Within PBE0@PBE, AuLi$_5$Cl$_6$ (R3, No. 146) ([0001] axis strained uniaxially by -1.2%) is found to have a calculated direct band gap of 4.679 eV.

Within optB86b-vdW, SiGe (Pm, No. 6) ([010] axis strained uniaxially by +1.6%) (remark: doubtful: the gap is so narrow that the bands may be crossed or inverted) is found to have a calculated direct band gap of 0.140 eV.